We ran transition-state theory on ωB97M-V//r2SCAN+rVV10 on the reaction H* + H* → H2(g) (recombinative desorption; both atoms leave one Si atom) with both atoms from the first of two neighbouring top atoms that aren't dimerised (SiH-H and SiH-H) on H/Si(001)-(2×1) (2.36 nm² surface cell) (remark: r2SCAN+rVV10 missed its lab check on barriers) and found that its log10 of the rate coefficient for crossing the barrier, in s⁻¹, at 400 °C is -1.2, its log10 of the rate coefficient for crossing the barrier, in s⁻¹, at 600 °C is 2.2, its log10 of the rate coefficient for crossing the barrier, in s⁻¹, at 800 °C is 4.3 and its log10 of the rate coefficient for crossing the barrier, in s⁻¹, at 1000 °C is 5.8.
When the reaction Cl* + H* → HCl(g) (recombinative desorption) at the two atoms of one dimer (Ge-Cl and Ge-H) on otherwise H-covered Ge(001)-(2×1) with an in-plane strain of −1.5% (2.48 nm² surface cell) is calculated with transition-state theory on RPBE//r2SCAN+rVV10 (remark: r2SCAN+rVV10 missed its lab check on barriers; the products lie above the transition state), the log10 of the rate coefficient for crossing the barrier, in s⁻¹, at 300 °C is 0.3, the log10 of the rate coefficient for crossing the barrier, in s⁻¹, at 400 °C is 2.2 and the log10 of the rate coefficient for crossing the barrier, in s⁻¹, at 500 °C is 3.7.